Computed values

Within DD-RSH-CAM, interstitial Ag in CuAu-ordered GaAlAs2 [P-4m2] (an ordered alloy) (remark: the guest may have taken a host atom's site) is found to have a nearest-neighbor Ag-As distance (charge state -1) of 2.43 Å.